Calculated properties

Formula & System & Theory & Remark & Result \\
\hline
bare Ge(001)-2×1 surface & reaction B(CH3)3(g) → B(CH3)2* + CH3* (dissociative adsorption; the two halves go to the two atoms of one dimer) at whichever two nearby dimer atoms give the lowest path (bare Ge and bare Ge), 2.56 nm² supercell & HSE06-D3(BJ)//r²SCAN+rVV10 & not checked against measurements & adsorption energy before reaction (negative if bound) -0.57 eV; reaction energy (from the separated reactants to the product) -1.27 eV \\
bare Ti(0001) surface & ordered monolayer of the phosphonic acid C18H39O3P (R-PO(OH)2 → RPO3H* + ½ H2, R = octadecyl), 4.49 molecules/nm², 1 per cell & rev-vdW-DF2 & this kind of calculation missed its lab check; r2SCAN+rVV10's magnetism here may be an artefact; without spin, though the layer may be magnetic & monolayer thickness (from the uncoated surface's top atom to the molecules', not counting H) 21.0 Å \\
bare Ru(0001) & band of the symmetric W-F stretch of F bonded to W (one mode per cell) at the reacting site after the step WF5* → WF4* + F* (earlier: WF6 dissociates at its bond to F), 1.0 nm² cell & rev-vdW-DF2 & the product may have lower forms & mean length of the stretching bonds 1.859 Å \\
Cu_Al substitutional defect at the coincidence-site interface of RuAl(110) and cubic (3C) SiC(111) with Si termination & 1 solute per 1.64 nm², 13:20 surface unit cell match, twist angle 16.1°, SiC strain 0.8% and -1.3% & PBEsol & not checked against measurements; an idealized interface, with no sites tried inside the SiC & segregation energy from a substitutional site in bulk RuAl (negative if bound) (most stable site) -0.85 eV \\